Compound  Case  Theory  Remark  O 1s binding energy shift in the initial-state approximation, relative to the O mean in the pristine film [eV]  O 1s binding energy shift without final-state effects, relative to the same atom in the absence of the defect [eV]
amorphous InGaZnO4 of low density (5.53 g/cm³)  O atom (bonded to 1 Ga and 3 Zn; 3.13 Å from the defect) at interstitial H (charge -1; as a hydroxyl; nearest metals Ga at 2.2 Å, Zn at 2.4 Å, In at 2.7 Å, Ga at 2.8 Å and Zn at 2.9 Å)  DFT (r2SCAN)  not checked against measurements; a learned potential made the glass; metals trap two of the electrons, and in HSE06 such forms are almost never as stable as charge +1; includes a lasting rearrangement of the glass; without the cell's charged background, about 0.2 eV higher per unit of positive charge; with the core hole its sign may differ  -0.51  -0.04
amorphous Ga-Zn mixed oxide with a molar Ga-to-Zn ratio of 1:1  O atom (bonded to 2 Ga and 2 Zn; 2.74 Å from the defect) at interstitial H (charge -1; as a hydroxyl; nearest metals Ga at 2.4 Å, Ga at 2.5 Å, Zn at 2.5 Å, Ga at 2.7 Å and Ga at 2.9 Å)  DFT (r2SCAN)  not checked against measurements; a learned potential made the glass; metals trap two of the electrons, and in HSE06 such forms are almost never as stable as charge +1; includes a lasting rearrangement of the glass; without the cell's charged background, about 0.2 eV higher per unit of positive charge; with the core hole its sign may differ  0.18  -0.10
amorphous In2O3  O atom (bonded to 3 In; 3.03 Å from the defect) (the lower in shift of 2 such) at an O vacancy (charge 0; the missing O was bonded to 4 In; nearest metals In at 1.6 Å, In at 1.8 Å, In at 2.2 Å, In at 2.5 Å and In at 3.6 Å)  DFT (r2SCAN)  not checked against measurements; a learned potential made the glass; with the core hole its sign may differ  -0.69  0.24
a-InGaZnO (In:Ga:Zn = 1:3:6)  O atom (bonded to 4 Zn; 3.98 Å from the defect) at interstitial H (charge -1; as a hydroxyl; nearest metals Ga at 2.4 Å, Zn at 2.5 Å, Zn at 2.6 Å, Zn at 2.7 Å and Ga at 2.9 Å)  DFT (r2SCAN)  not checked against measurements; a learned potential made the glass; metals trap two of the electrons, and in HSE06 such forms are almost never as stable as charge +1; includes a lasting rearrangement of the glass; without the cell's charged background, about 0.2 eV higher per unit of positive charge; with the core hole its sign may differ  -0.19  0.12
amorphous Ga2O3  O atom (bonded to 3 Ga; 3.97 Å from the defect) at interstitial H (charge -1; as a hydroxyl; nearest metals Ga at 2.4 Å, Ga at 2.7 Å, Ga at 3.6 Å, Ga at 3.7 Å and Ga at 3.7 Å)  DFT (r2SCAN)  not checked against measurements; a learned potential made the glass; metals trap two of the electrons, and in HSE06 such forms are almost never as stable as charge +1; without the cell's charged background, about 0.2 eV higher per unit of positive charge; with the core hole its sign may differ  0.17  0.04
amorphous In-Ga-Zn oxide (In:Ga:Zn = 2:2:1)  O atom (bonded to 2 In and 1 Ga; 3.49 Å from the defect) at interstitial H (charge -1; as H on metal; nearest metals In at 1.7 Å, In at 3.1 Å, In at 3.2 Å, Ga at 3.4 Å and Ga at 3.5 Å)  DFT (r2SCAN)  not checked against measurements; a learned potential made the glass; usually not the lowest form at this charge; includes a lasting rearrangement of the glass; without the cell's charged background, about 0.2 eV higher per unit of positive charge; with the core hole its sign may differ  -0.10  -0.10
a-InGaZnO (In:Ga:Zn = 3:1:1)  O atom (bonded to 2 In, 1 Ga and 1 Zn; 3.96 Å from the defect) at an O vacancy (charge +2; the missing O was bonded to 1 In and 2 Ga; nearest metals Ga at 2.0 Å, In at 2.1 Å, Ga at 2.3 Å, Zn at 2.7 Å and In at 3.4 Å)  DFT (r2SCAN)  not checked against measurements; a learned potential made the glass; without the cell's charged background, about 0.2 eV higher per unit of positive charge; with the core hole its sign may differ  0.38  -0.43
a-InGaZnO (In:Ga:Zn = 2:1:2)  O atom (bonded to 1 In and 3 Zn; 3.04 Å from the defect) at interstitial H (charge -1; as a hydroxyl; nearest metals Zn at 2.3 Å, In at 2.5 Å, Zn at 2.5 Å, In at 2.6 Å and Ga at 2.7 Å)  DFT (r2SCAN)  not checked against measurements; a learned potential made the glass; it may ionize in a larger cell; metals trap two of the electrons, and in HSE06 such forms are almost never as stable as charge +1; includes a lasting rearrangement of the glass; without the cell's charged background, about 0.2 eV higher per unit of positive charge; with the core hole its sign may differ  0.13  -0.34
a-InGaZnO (In:Ga:Zn = 3:1:2)  O atom (neighbours Zn at 1.85 Å (which has 4 O), In at 2.05 Å (4 O), In at 2.14 Å (6 O); 3.28 Å from the defect) at an O vacancy holding one H (charge +1; as H on metal; the missing O was bonded to 2 In and 1 Ga; nearest metals In at 2.0 Å, In at 2.4 Å, Ga at 2.4 Å, Ga at 3.2 Å and Zn at 3.5 Å)  DFT (r2SCAN)  not checked against measurements; a learned potential made the glass; without the cell's charged background, about 0.2 eV higher per unit of positive charge; with the core hole its sign may differ  -0.46  -0.45
a-InGaZnO (In:Ga:Zn = 1:1:2)  O atom (of a hydroxyl; neighbours Zn at 1.97 Å (which has 6 O), Ga at 2.17 Å (5 O), In at 2.22 Å (5 O); H at 1.000 Å; 1.0 Å from the defect) at interstitial H (charge -1; as a hydroxyl; nearest metals Zn at 2.5 Å, Zn at 2.5 Å, Zn at 2.6 Å, Ga at 2.7 Å and In at 2.8 Å)  DFT (r2SCAN)  not checked against measurements; a learned potential made the glass; metals trap two of the electrons, and in HSE06 such forms are almost never as stable as charge +1; includes a lasting rearrangement of the glass; without the cell's charged background, about 0.2 eV higher per unit of positive charge; with the core hole its sign may differ  -0.27  0.14
a-InGaZnO (In:Ga:Zn = 1:3:2)  O atom (bonded to 1 Ga and 2 Zn; 3.32 Å from the defect) at interstitial H (charge -1; as a hydroxyl; nearest metals Zn at 2.4 Å, Zn at 2.5 Å, Zn at 2.8 Å, In at 2.9 Å and Ga at 2.9 Å)  DFT (r2SCAN)  not checked against measurements; a learned potential made the glass; metals trap two of the electrons, and in HSE06 such forms are almost never as stable as charge +1; without the cell's charged background, about 0.2 eV higher per unit of positive charge; with the core hole its sign may differ  -0.72  -0.01
amorphous Ga-Zn mixed oxide with a molar Ga-to-Zn ratio of 5:1  O atom (neighbours Ga at 1.87 Å (which has 4 O), Ga at 1.91 Å (4 O), Ga at 1.93 Å (4 O); 1.81 Å from the defect) at an O vacancy (charge +2; the missing O was bonded to 2 Ga and 2 Zn; nearest metals Ga at 2.2 Å, Ga at 2.4 Å, Zn at 2.5 Å, Zn at 2.7 Å and Ga at 3.0 Å)  DFT (r2SCAN)  not checked against measurements; a learned potential made the glass; includes a lasting rearrangement of the glass; without the cell's charged background, about 0.2 eV higher per unit of positive charge; with the core hole its sign may differ  1.73  1.40
amorphous In-Zn mixed oxide with a molar In-to-Zn ratio of 1:3  O atom (bonded to 1 In and 2 Zn; 3.24 Å from the defect) at an O vacancy holding one H (charge -1; as H on metal; the missing O was bonded to 1 In and 3 Zn; nearest metals Zn at 2.0 Å, Zn at 2.1 Å, Zn at 2.4 Å, In at 2.5 Å and Zn at 3.1 Å)  DFT (r2SCAN)  not checked against measurements; a learned potential made the glass; it may ionize in a larger cell; metals trap two of the electrons, and in HSE06 such forms are almost never as stable as charge +1; includes a lasting rearrangement of the glass; without the cell's charged background, about 0.2 eV higher per unit of positive charge; with the core hole its sign may differ  -0.56  -0.06
amorphous In-Ga-Zn oxide (In:Ga:Zn = 10:1:1)  O atom (bonded to 3 In and 1 Ga; 3.40 Å from the defect) at an O vacancy (charge +2; the missing O was bonded to 3 In; nearest metals In at 1.7 Å, In at 2.3 Å, In at 2.4 Å, In at 3.1 Å and In at 3.3 Å)  DFT (r2SCAN)  not checked against measurements; a learned potential made the glass; includes a lasting rearrangement of the glass; without the cell's charged background, about 0.2 eV higher per unit of positive charge; with the core hole its sign may differ  0.21  -0.21
amorphous In-Zn mixed oxide with a molar In-to-Zn ratio of 1:1  O atom (bonded to 2 In and 2 Zn; 2.99 Å from the defect) at interstitial H (charge -1; as a hydroxyl; nearest metals Zn at 2.0 Å, In at 2.4 Å, In at 2.7 Å, In at 2.7 Å and In at 3.0 Å)  DFT (r2SCAN)  not checked against measurements; a learned potential made the glass; metals trap two of the electrons, and in HSE06 such forms are almost never as stable as charge +1; without the cell's charged background, about 0.2 eV higher per unit of positive charge; with the core hole its sign may differ  -0.02  0.06
amorphous In-Ga-Zn oxide (In:Ga:Zn = 2:1:3)  O atom (bonded to 3 In and 1 Zn; to 2 In and 2 Zn without the defect; 3.39 Å from the defect) at an O vacancy (charge +2; the missing O was bonded to 1 In, 1 Ga and 2 Zn; nearest metals Zn at 1.8 Å, In at 2.1 Å, Zn at 2.5 Å, Ga at 2.7 Å and Zn at 3.1 Å)  DFT (r2SCAN)  not checked against measurements; a learned potential made the glass; includes a lasting rearrangement of the glass; without the cell's charged background, about 0.2 eV higher per unit of positive charge; with the core hole its sign may differ  -0.30  -0.26
amorphous In-Ga-Zn oxide (In:Ga:Zn = 2:1:1)  O atom (bonded to 2 In and 2 Ga; 3.88 Å from the defect) at interstitial H (charge -1; as a hydroxyl; nearest metals In at 2.8 Å, In at 2.8 Å, In at 2.9 Å, In at 3.0 Å and In at 3.1 Å)  DFT (r2SCAN)  not checked against measurements; a learned potential made the glass; it may ionize in a larger cell; metals trap two of the electrons, and in HSE06 such forms are almost never as stable as charge +1; includes a lasting rearrangement of the glass; without the cell's charged background, about 0.2 eV higher per unit of positive charge; with the core hole its sign may differ  0.07  0.18
amorphous Ga-Zn mixed oxide with a molar Ga-to-Zn ratio of 2:1  O atom (bonded to 3 Ga; 2.93 Å from the defect) at interstitial H (charge -1; as H on metal; nearest metals Ga at 1.6 Å, Zn at 1.8 Å, Ga at 2.9 Å, Ga at 3.2 Å and Zn at 3.2 Å)  DFT (r2SCAN)  not checked against measurements; a learned potential made the glass; usually not the lowest form at this charge; includes a lasting rearrangement of the glass; without the cell's charged background, about 0.2 eV higher per unit of positive charge; with the core hole its sign may differ  0.34  -0.23
a-InGaZnO (In:Ga:Zn = 5:1:6)  O atom (bonded to 1 In, 1 Ga and 1 Zn; 3.57 Å from the defect) at interstitial H (charge -1; as H on metal; nearest metals In at 2.1 Å, In at 2.2 Å, In at 2.2 Å, In at 2.9 Å and Zn at 2.9 Å)  DFT (r2SCAN)  not checked against measurements; a learned potential made the glass; usually not the lowest form at this charge; without the cell's charged background, about 0.2 eV higher per unit of positive charge; with the core hole its sign may differ  0.33  -0.11
amorphous Ga-Zn mixed oxide with a molar Ga-to-Zn ratio of 1:5  O atom (bonded to 1 Ga and 3 Zn; 3.68 Å from the defect) at interstitial H (charge +1; as a hydroxyl; nearest metals Zn at 2.4 Å, Zn at 2.4 Å, Zn at 2.6 Å, Zn at 2.8 Å and Zn at 2.8 Å)  DFT (r2SCAN)  not checked against measurements; a learned potential made the glass; includes a lasting rearrangement of the glass; without the cell's charged background, about 0.2 eV higher per unit of positive charge; with the core hole its sign may differ  0.09  0.04
a-InGaZnO (In:Ga:Zn = 1:4:1)  O atom (bonded to 1 In and 2 Ga; 2.76 Å from the defect) at an O vacancy holding one H (charge -1; as H on metal; the missing O was bonded to 3 Ga; nearest metals Ga at 1.8 Å, Ga at 2.2 Å, Ga at 2.4 Å, Ga at 2.8 Å and Zn at 3.2 Å)  DFT (r2SCAN)  not checked against measurements; a learned potential made the glass; it may ionize in a larger cell; metals trap two of the electrons, and in HSE06 such forms are almost never as stable as charge +1; without the cell's charged background, about 0.2 eV higher per unit of positive charge; with the core hole its sign may differ  0.16  -0.14
amorphous In-Ga mixed oxide with a molar In-to-Ga ratio of 1:1  O atom (bonded to 2 In and 1 Ga; 3.15 Å from the defect) at an O vacancy (charge +2; the missing O was bonded to 2 In and 1 Ga; nearest metals In at 2.1 Å, In at 2.4 Å, Ga at 2.6 Å, Ga at 3.6 Å and In at 3.7 Å)  DFT (r2SCAN)  not checked against measurements; a learned potential made the glass; includes a lasting rearrangement of the glass; without the cell's charged background, about 0.2 eV higher per unit of positive charge; with the core hole its sign may differ  -0.39  -0.22
a-InGaZnO (In:Ga:Zn = 5:1:3)  O atom (bonded to 3 In; to 3 In and 1 Ga without the defect; 3.17 Å from the defect) at an O vacancy holding one H (charge +1; as H on metal; the missing O was bonded to 3 In and 1 Zn; nearest metals In at 1.9 Å, In at 2.5 Å, In at 2.5 Å, Zn at 2.6 Å and In at 3.3 Å)  DFT (r2SCAN)  not checked against measurements; a learned potential made the glass; includes a lasting rearrangement of the glass; without the cell's charged background, about 0.2 eV higher per unit of positive charge; with the core hole its sign may differ  -0.10  -0.07
amorphous In-Ga mixed oxide with a molar In-to-Ga ratio of 2:1  O atom (bonded to 2 In and 1 Ga; 2.52 Å from the defect) at interstitial H (charge -1; as H on metal; nearest metals Ga at 1.8 Å, In at 1.8 Å, In at 2.9 Å, Ga at 3.0 Å and Ga at 3.3 Å)  DFT (r2SCAN)  not checked against measurements; a learned potential made the glass; usually not the lowest form at this charge; without the cell's charged background, about 0.2 eV higher per unit of positive charge; with the core hole its sign may differ  -0.37  -0.06
amorphous In-Ga-Zn oxide (In:Ga:Zn = 2:3:1)  O atom (bonded to 1 In, 2 Ga and 1 Zn; 3.17 Å from the defect) at interstitial H (charge -1; as a hydroxyl; nearest metals Zn at 2.5 Å, Ga at 2.5 Å, Ga at 2.6 Å, Ga at 2.8 Å and Ga at 3.2 Å)  DFT (r2SCAN)  not checked against measurements; a learned potential made the glass; metals trap two of the electrons, and in HSE06 such forms are almost never as stable as charge +1; without the cell's charged background, about 0.2 eV higher per unit of positive charge; with the core hole its sign may differ  0.48  0.29